First-principles data

Zr2Tl2B in P-3m1 by DFT (r2SCAN) => ρ 9.47 g/cm^3, ΔE vs. competing phases 39 meV per atom, cohesive energy E_c 4.72 eV/atom, electronic DOS g(E_F) 0.29 per eV per atom
K2Zr11NbTe8 in Pmma by DFT (r2SCAN) => ρ 5.77 g/cm^3, ΔE vs. competing phases 4 meV per atom, cohesive energy E_c 4.90 eV/atom, electronic DOS g(E_F) 0.48 per eV per atom
W3ReB4 in Imm2 by DFT (r2SCAN) => ρ 15.81 g/cm^3, ΔE vs. competing phases 83 meV per atom, cohesive energy E_c 7.32 eV/atom, electronic DOS g(E_F) 0.37 per eV per atom
thallium hexafluoroaluminate in I4/m by hybrid DFT (HSE06) => calculated E_g^dir 4.89 eV
AlN with the Na–S pair defect by VASP (PBE+U) => E_t − E_v 1.811 eV, base-10 logarithm of the hole capture coefficient -11.5 cm³/s, DLTS T_max 989 K, radiative electron trapping coefficient 0.174 10⁻¹³ cm³/s
RbHf2N3 in P-3m1 by the learned potential PET-MAD, at its own relaxed structure and not DFT's => equilibrium volume predicted by a machine-learned interatomic potential 14.34 Å³/atom, MLFF-predicted E_form after MLFF relaxation -1.569 eV/atom, machine-learned force field energy above the hull of competing phases at MLFF-optimised geometries -75 meV per atom
Rb5GdO4 in Pmmn, O(i) center by DFT (r2SCAN) => interstitial oxygen binding energy 0.68 eV, relaxation volume Ω_rel of an interstitial oxygen atom 4.0 Å^3, Δμ_tot of the cell upon incorporation of a single O atom 0.00 μ_B
Ba4Al2Hf2O11 in P63/mmc, compare: mixture by PBEsol against the same mixture => energy above the competing phase assemblage at the GGA-PBEsol level 23 meV per atom
uranium dinitride (111) surface in Fm-3m by r²SCAN+rVV10 => surface energy per unit area 1.48 J m⁻²
TlNi2S2 (103) surface in I4/mmm, spin-paired calculation by DFT (PBE) => surface energy per unit area 0.24 J m⁻²
PdTl2 (110) surface in I4/mcm by r²SCAN+rVV10 => surface energy per unit area 0.73 J m⁻²
Ge(111) with coverages θ_I = 2/3 and θ_F = 1/3 at strain ε = −2% by VASP (HSE06) => ionisation potential I_p 5.47 eV
CaSn(BO3)2 in R-3 by r²SCAN+U, scaled to measurement => Mn²⁺ luminescence energy from r2SCAN+U 2.27 eV
Ca4PdO6 in R-3c by DFT (r2SCAN) => magnetic moment per atom 0.00 μB per atom
Y2MgNi2 (201) surface in P4/mbm, spin-paired calculation by DFT (r2SCAN) => electron work function 3.35 eV
LaY2Cu3Si3 in P-6m2 by DFT (r2SCAN) => ρ 5.61 g/cm^3, ΔE vs. competing phases 4 meV per atom, cohesive energy E_c 4.92 eV/atom, electronic DOS g(E_F) 0.39 per eV per atom